Q: What does DFT (PBEsol) give for substitutional Ni on the Al site at the Σ5(210)[001] symmetric tilt grain boundary of CsCl-type NiAl (1.36 solute atoms per nm²) (remark: not checked against measurements)?
A: The segregation energy from the same sort of site in bulk NiAl (negative if bound) (most stable site) is -0.27 eV.